ZrMo₂ (I4₁/amd), Hf_Zr, -0.8% (001) epitaxial strain, dopant fraction 1/8 | rev-vdW-DF2 | N(E) within ~0.4 eV of EF 0.618 states/eV per atom
cobalt ferrite (CoFe₂O₄) (Fd-3m) | GGA-PBE | N(E) within ~0.4 eV of EF 0.725 states/eV per atom | near-EF spin polarization -92.22 % | maximum site-projected spin moment 2.222 Bohr magnetons
Au₃Cu (Pm-3m) | LAK | N(E) within ~0.4 eV of EF 0.278 states/eV per atom
Ti₂NbAl₉ (C2/m), Vac_Ti×, 36-site supercell | GGA-PBEsol | N(E) within ~0.4 eV of EF 0.361 states/eV per atom
TaSi₅C₆ (P3m1) | GFN1-xTB (tight binding) | N(E) within ~0.4 eV of EF 0.194 states/eV per atom
cobalt monoaluminide (CoAl) (P4/mmm), Zn_Al, -2% (001) epitaxial strain, dopant fraction 1/16 | GGA-PBE | N(E) within ~0.4 eV of EF 0.422 states/eV per atom
PtPdSi (I-4m2), Vac_Si×, 24-site supercell | GGA-PBEsol | N(E) within ~0.4 eV of EF 0.276 states/eV per atom
Y₂AlSi₂ (C2/m), As_Si, 1 out of 14 | r²SCAN+SOC | N(E) within ~0.4 eV of EF 0.367 states/eV per atom
Mn3P2 (C2/m) | r²SCAN+rVV10 | N(E) within ~0.4 eV of EF 0.615 states/eV per atom | near-EF spin polarization -0.82 % | maximum site-projected spin moment 3.108 Bohr magnetons
NbMoWS₆ (P1) | optB86b-vdW (remark: doubtful) | N(E) within ~0.4 eV of EF 0.323 states/eV per atom
elemental silver (Ag) (Fm-3m) | vdW-DF-cx (remark: doubtful) | N(E) within ~0.4 eV of EF 0.283 states/eV per atom
Zr2Ge2PCl (P4mm), N substituting for P, 1 in 4 | GGA-PBE (remark: doubtful) | N(E) within ~0.4 eV of EF 0.240 states/eV per atom